Relaxed structures from a DFT study of Zn at the coincidence interface of Cu(111) with Ta-terminated rock-salt TaN(111)

They can include metastable forms and reference structures, such as a clean host or a free molecule. Learned potentials proposed many of the starting structures, and made any amorphous part.

A slab (Cu90N27Ta36Zn), relaxed in r2SCAN with the first 31 atoms held:
154
Lattice="8.849 2.1896 0 -6.3207 6.5687 0 0 0 35.55" pbc="T T F"
N 3.069 7.155 13.028
N 7.215 2.768 13.059
N 2.068 4.055 13.083
N 5.17 4.877 13.058
N -0.067 6.263 13.091
N 1.239 1.227 13.166
N 4.241 1.917 13.184
N -0.879 3.367 13.219
N -2.952 5.534 13.167
Ta 1.726 5.855 14.301
Ta -3.363 7.284 14.332
Ta 0.859 2.966 14.448
Ta 3.802 3.659 14.387
Ta -1.238 5.134 14.439
Ta 4.595 6.515 14.43
Ta -0.328 8.025 14.405
Ta 2.549 8.716 14.428
Ta 6.714 4.328 14.551
Cu 2.815 2.217 16.544
Cu 1.881 4.418 16.527
Cu 0.386 6.465 16.525
Cu 2.893 6.743 16.546
Cu 5.226 2.514 16.648
Cu 4.375 4.782 16.629
Cu -4.516 6.466 16.57
Cu -1.986 6.762 16.557
Cu 0.352 1.827 16.685
Cu 7.64 2.165 16.657
Cu -0.539 4.129 16.67
Cu -2.955 4.54 16.66
Cu -2.065 2.259 17.023
Ta -1.971 2.309 6.515
Ta 0.163 0.096 6.561
Ta 3.098 0.857 6.596
Ta 5.985 1.535 6.605
Ta 0.99 3.024 6.597
Ta 3.888 3.722 6.606
Ta -4.097 4.519 6.562
Ta -1.141 5.234 6.598
Ta 1.826 5.959 6.77
N -0.33 1.807 7.836
N 5.635 3.296 7.777
N -2.409 3.968 7.844
N 0.34 4.532 7.947
N 3.697 5.445 7.869
N -4.488 6.206 7.856
N 1.384 7.846 7.858
N 2.627 2.466 7.967
N -1.629 6.893 7.968
Ta 2.209 4.316 8.974
Ta 0.204 6.407 8.977
Ta 3.052 7.14 9.143
Ta 1.235 1.205 9.243
Ta 4.443 2.147 9.248
Ta 7.239 2.853 9.246
Ta 5.262 4.908 9.247
Ta -0.884 3.35 9.286
Ta -2.944 5.56 9.254
N 3.083 0.851 10.246
N 1.027 3.056 10.32
N -1.098 5.266 10.319
N 3.734 3.795 10.463
N 1.742 5.876 10.496
N -0.266 7.945 10.476
N 4.606 6.54 10.614
N 2.517 8.71 10.624
N 6.735 4.345 10.799
Ta 5.391 3.071 11.746
Ta -4.461 6.226 11.73
Ta -0.267 1.835 11.767
Ta 2.562 2.367 11.754
Ta -2.372 4.015 11.764
Ta 0.362 4.545 11.761
Ta -1.74 6.815 11.754
Ta 3.384 5.315 11.922
Ta 1.241 7.537 11.934
Cu 1.719 5.881 18.647
Cu 1.742 1.476 18.729
Cu 4.215 1.512 18.721
Cu 3.032 3.712 18.652
Cu -0.812 5.841 18.663
Cu -3.313 5.919 18.728
Cu 4.27 5.982 18.723
Cu 0.36 8.04 18.741
Cu 2.941 8.106 18.664
Cu 0.537 3.627 18.752
Cu -0.808 1.459 18.88
Cu -2.032 3.734 18.88
Cu 5.47 3.716 18.863
Cu 2.985 5.157 20.747
Cu 0.481 0.767 20.834
Cu 2.987 0.778 20.82
Cu 1.745 2.96 20.803
Cu 4.23 2.955 20.829
Cu -4.604 5.175 20.79
Cu -2.071 5.183 20.839
Cu 0.459 5.157 20.761
Cu -0.823 7.331 20.799
Cu 1.72 7.343 20.756
Cu 6.766 2.948 20.858
Cu -0.787 2.969 20.861
Cu 5.503 5.173 20.854
Cu 1.718 4.426 22.846
Cu 0.458 6.613 22.848
Cu 2.983 6.607 22.841
Cu -2.072 2.232 22.899
Cu 0.463 2.23 22.888
Cu 2.98 2.229 22.892
Cu 5.505 2.227 22.889
Cu 8.048 2.223 22.875
Cu -3.339 4.43 22.888
Cu -0.804 4.432 22.882
Cu 4.237 4.421 22.875
Cu -4.595 6.607 22.889
Cu -2.073 6.619 22.895
Cu -0.809 1.501 24.948
Cu -2.074 3.696 24.945
Cu 0.455 3.696 24.936
Cu 2.975 3.698 24.937
Cu 5.505 3.696 24.946
Cu -0.806 5.889 24.94
Cu 1.719 5.886 24.919
Cu 4.244 5.885 24.934
Cu 0.456 8.074 24.933
Cu 2.983 8.068 24.936
Cu 1.716 1.504 24.95
Cu 4.244 1.508 24.956
Cu -3.337 5.885 24.955
Cu 0.453 0.767 27.001
Cu 2.98 0.77 27.009
Cu -0.813 2.961 26.997
Cu 1.713 2.959 27
Cu 4.239 2.964 27.001
Cu 6.769 2.959 26.998
Cu -4.606 5.148 27
Cu -2.073 5.153 27.002
Cu 0.454 5.151 26.991
Cu 2.977 5.151 26.992
Cu 5.507 5.153 26.999
Cu -0.812 7.341 27
Cu 1.713 7.339 26.993
Cu -2.078 2.229 29.038
Cu 0.448 2.226 29.04
Cu 5.509 2.238 29.045
Cu 8.033 2.228 29.038
Cu -3.345 4.411 29.046
Cu -0.806 4.411 29.044
Cu 1.716 4.418 29.037
Cu 4.241 4.421 29.04
Cu 0.46 6.607 29.042
Cu 2.977 6.605 29.037
Cu 2.973 2.235 29.05
Cu -4.616 6.605 29.05
Zn -2.077 6.608 29.191

A slab (Cu90N27Ta36Zn), relaxed in r2SCAN with the first 31 atoms held:
154
Lattice="8.849 2.1896 0 -6.3207 6.5687 0 0 0 35.55" pbc="T T F"
N 3.069 7.155 13.028
N 7.215 2.768 13.059
N 2.068 4.055 13.083
N 5.17 4.877 13.058
N -0.067 6.263 13.091
N 1.239 1.227 13.166
N 4.241 1.917 13.184
N -0.879 3.367 13.219
N -2.952 5.534 13.167
Ta 1.726 5.855 14.301
Ta -3.363 7.284 14.332
Ta 0.859 2.966 14.448
Ta 3.802 3.659 14.387
Ta -1.238 5.134 14.439
Ta 4.595 6.515 14.43
Ta -0.328 8.025 14.405
Ta 2.549 8.716 14.428
Ta 6.714 4.328 14.551
Cu 2.815 2.217 16.544
Cu 1.881 4.418 16.527
Cu 0.386 6.465 16.525
Cu 2.893 6.743 16.546
Cu 5.226 2.514 16.648
Cu 4.375 4.782 16.629
Cu -4.516 6.466 16.57
Cu -1.986 6.762 16.557
Cu 0.352 1.827 16.685
Cu 7.64 2.165 16.657
Cu -0.539 4.129 16.67
Cu -2.955 4.54 16.66
Cu -2.065 2.259 17.023
Ta -1.969 2.311 6.514
Ta 0.165 0.097 6.559
Ta 3.099 0.858 6.595
Ta 5.986 1.536 6.604
Ta 0.991 3.025 6.596
Ta 3.889 3.723 6.606
Ta -4.096 4.519 6.56
Ta -1.139 5.235 6.597
Ta 1.828 5.96 6.769
N -0.328 1.807 7.836
N 5.637 3.298 7.776
N -2.408 3.969 7.843
N 0.342 4.532 7.946
N 3.697 5.446 7.869
N -4.487 6.207 7.854
N 1.386 7.846 7.857
N 2.627 2.467 7.966
N -1.629 6.892 7.967
Ta 2.21 4.317 8.974
Ta 0.205 6.408 8.977
Ta 3.054 7.141 9.144
Ta 1.236 1.204 9.242
Ta 4.444 2.147 9.246
Ta 7.24 2.853 9.246
Ta 5.263 4.91 9.247
Ta -0.883 3.351 9.286
Ta -2.944 5.56 9.253
N 3.084 0.851 10.245
N 1.028 3.056 10.319
N -1.098 5.266 10.317
N 3.734 3.795 10.463
N 1.743 5.876 10.496
N -0.266 7.945 10.476
N 4.606 6.54 10.616
N 2.517 8.711 10.625
N 6.735 4.345 10.798
Ta 5.392 3.071 11.745
Ta -4.461 6.226 11.729
Ta -0.267 1.835 11.767
Ta 2.562 2.368 11.754
Ta -2.371 4.015 11.764
Ta 0.362 4.545 11.761
Ta -1.74 6.815 11.754
Ta 3.384 5.315 11.922
Ta 1.241 7.537 11.933
Cu 1.718 5.878 18.648
Cu 1.741 1.473 18.729
Cu 4.215 1.509 18.72
Cu 3.031 3.708 18.652
Cu -0.813 5.837 18.662
Cu -3.315 5.915 18.728
Cu 4.268 5.978 18.724
Cu 0.359 8.036 18.74
Cu 2.941 8.103 18.664
Cu 0.535 3.624 18.752
Cu -0.809 1.455 18.879
Cu -2.034 3.731 18.88
Cu 5.47 3.712 18.862
Cu 2.982 5.151 20.749
Cu 0.479 0.762 20.834
Cu 2.986 0.772 20.818
Cu 4.228 2.949 20.828
Cu 1.743 2.955 20.802
Cu -4.606 5.169 20.791
Cu -2.074 5.178 20.838
Cu 0.456 5.152 20.761
Cu -0.825 7.325 20.799
Cu 1.719 7.338 20.756
Cu 6.765 2.943 20.857
Cu -0.789 2.964 20.86
Cu 5.5 5.167 20.852
Cu 1.715 4.419 22.848
Cu 0.457 6.607 22.849
Cu 2.981 6.599 22.842
Cu -2.075 2.225 22.899
Cu 0.46 2.225 22.888
Cu 2.978 2.222 22.89
Cu 5.505 2.221 22.885
Cu 8.046 2.216 22.876
Cu -3.342 4.42 22.885
Cu -0.808 4.426 22.882
Cu 4.235 4.413 22.875
Cu -4.597 6.6 22.887
Cu -2.075 6.612 22.893
Cu -0.813 1.494 24.947
Cu 1.708 1.499 24.946
Cu 4.25 1.505 24.949
Cu -2.075 3.688 24.947
Cu 0.45 3.691 24.937
Cu 2.973 3.691 24.939
Cu 5.505 3.689 24.946
Cu -3.338 5.869 24.947
Cu -0.806 5.882 24.941
Cu 1.716 5.878 24.924
Cu 4.241 5.874 24.935
Cu 0.455 8.067 24.937
Cu 2.98 8.058 24.939
Cu 0.436 0.757 27.007
Zn 2.977 0.762 27.019
Cu -0.813 2.95 27.001
Cu 1.704 2.963 27.006
Cu 4.242 2.968 27.008
Cu 6.765 2.954 27.001
Cu -4.613 5.13 27.007
Cu -2.067 5.135 27.009
Cu 0.452 5.145 26.998
Cu 2.973 5.144 26.998
Cu 5.506 5.147 27.001
Cu -0.801 7.335 27.007
Cu 1.713 7.33 26.998
Cu -2.08 2.223 29.042
Cu 0.448 2.219 29.049
Cu 5.502 2.224 29.049
Cu 8.028 2.219 29.046
Cu -0.809 4.409 29.047
Cu 1.713 4.414 29.047
Cu 4.241 4.418 29.047
Cu 0.452 6.599 29.047
Cu 2.974 6.6 29.047
Cu 2.976 2.229 29.075
Cu -3.341 4.414 29.05
Cu -4.614 6.596 29.076
Cu -2.072 6.599 29.076
